Simulation summary

According to DFT-r2SCAN, Cs2LiLa(BO3)2 [Pbcm] has an electric field gradient (EFG) V$_{zz}$ at cesium nuclei of 8.31 ×10²¹ V/m², an EFG asymmetry (Cs) of 0.73, a Cs NQCC (absolute value) of 0.689 MHz, a highest NQR transition frequency for Cs of 0.139 MHz, an electric field gradient (EFG) V$_{zz}$ at lithium nuclei of 0.113 ×10²¹ V/m² and an EFG asymmetry (Li) of 0.43.
According to DFT-r2SCAN, BaMg4Ag2Zn [R-3m] has a second-order elastic constant C$_{11}$ of 82.8 GPa, a second-order elastic constant C$_{12}$ of 25.7 GPa, a second-order elastic constant C$_{13}$ of 17.0 GPa, a second-order elastic constant C$_{33}$ of 56.0 GPa, a second-order elastic constant C$_{44}$ of 19.6 GPa and a second-order elastic constant C$_{14}$ of -10.9 GPa.